Computed values

- a-SiO₂ terminated by OH at an areal density of 4.1 nm⁻², band of the symmetric N-C stretch of CH3 bonded to N (one mode per cell) at the reacting site after the step O-H* + O-Hf(C5H5)(NMe2)2* → (O)2Hf(C5H5)(NMe2)* + HNMe2 (earlier: HfCp(NMe2)3 binds at O-H and loses NMe2 as HNMe2), 1.5 nm² cell: rev-vdW-DF2 (remark: not checked against measurements; one small patch, and a learned potential made the glass; the product may have lower forms) infrared intensity (per cell, field normal to the surface) 31 km/mol
- perovskite KNbO3, (110) film at 0% biaxial strain, space group R3m, pseudocubic axes a ≤ b: r2SCAN+rVV10 (remark: not checked against measurements; one mode may be slightly unstable) mean polar displacement of Nb along a 0.106 Å, mean polar displacement of Nb along b 0.108 Å, mean polar displacement of Nb along c 0.106 Å
- Rh(111) surface step CH₃OH(a) → CH₂OH(a) + H(a) (1.9 MeCp/nm² preadsorbed), 1.57 nm² cell: RPBE//rev-vdW-DF2 (remark: any barrier to entering the layer is left out) energy of the transition state relative to the gas-phase reactant 0.98 eV
- bond-cleaving attack of HF, accompanied by H₃PO₄, on the Si–N bond of the Si3N4 cluster model Si(NH₂)F₂-N(SiH₃)₂ in water, 3 further explicit waters, etchant at 1 mol/L, its parts already together, associative path: PBE0-D3(BJ)/SMD//B3LYP-D4 (remark: this method missed its lab check; another of the molecules may react from a side branch more easily; rough, as its top isn't a saddle; ωB97M-V's Si-N barriers are far below those from measured etch rates) Gibbs energy barrier at 25 °C (largest rise from the reactants or any minimum reached first) 27.7 kJ/mol, log10 of the Eyring rate per bond in s⁻¹ (25 °C, 1 mol/L of preassociated etchant) 7.9